DFT results

When inverse spinel Mg<sub>2</sub>SnO<sub>4</sub> [Imma, No. 74] is calculated with r2SCAN meta-GGA, the holes' distance to the next band at their edge is 0.04 eV, the electrons' least distance to the next band, among the states near their edge is 2.38 eV, the holes' least distance to the next band, among the states near their edge is 0.00 eV, the distance from the electrons' edge to the other spin's is 0.00 eV and the distance from the holes' edge to the other spin's is 0.00 eV.
When Li4CuCl5 [C2/c] is calculated with r2SCAN+rVV10, the holes' distance to the next band at their edge is 0.61 eV, the electrons' least distance to the next band, among the states near their edge is 1.77 eV, the holes' least distance to the next band, among the states near their edge is 0.51 eV, the distance from the electrons' edge to the other spin's is 0.00 eV and the distance from the holes' edge to the other spin's is 0.00 eV.
When Tl<sub>2</sub>FeIF<sub>4</sub> [P2<sub>1</sub>/c, No. 14] is calculated with r2SCAN meta-GGA, the holes' distance to the next band at their edge is 0.00 eV, the electrons' least distance to the next band, among the states near their edge is 0.19 eV and the holes' least distance to the next band, among the states near their edge is 0.00 eV.
We ran r2SCAN meta-GGA on InNbO<sub>3</sub> [R3m, No. 160] (remark: or more) and found that its holes' distance to the next band at their edge is 3.00 eV and its holes' least distance to the next band, among the states near their edge is 3.00 eV.
When Rb<sub>2</sub>Cr<sub>3</sub>Se<sub>4</sub> [Cm, No. 8] is calculated with r2SCAN+rVV10, the holes' distance to the next band at their edge is 0.56 eV, the electrons' least distance to the next band, among the states near their edge is 0.68 eV and the holes' least distance to the next band, among the states near their edge is 0.39 eV.
When SrMnAsF [P4/nmm, No. 129] is calculated with r2SCAN meta-GGA, the holes' distance to the next band at their edge is 0.00 eV, the electrons' least distance to the next band, among the states near their edge is 0.00 eV and the holes' least distance to the next band, among the states near their edge is 0.00 eV.
When CsMnSb [P4/nmm, No. 129] is calculated with r2SCAN+rVV10, the holes' distance to the next band at their edge is 0.00 eV, the electrons' least distance to the next band, among the states near their edge is 0.03 eV and the holes' least distance to the next band, among the states near their edge is 0.00 eV.
We ran r2SCAN+rVV10 on CuMg<sub>2</sub>I<sub>2</sub>Br<sub>3</sub> [P2<sub>1</sub>/m, No. 11] and found that its holes' distance to the next band at their edge is 0.54 eV, its electrons' least distance to the next band, among the states near their edge is 0.68 eV, its holes' least distance to the next band, among the states near their edge is 0.46 eV, its hole mass in the lightest direction within the layers is 0.40 mₑ and its ratio of the heaviest to the lightest hole mass within the layers is 124.9.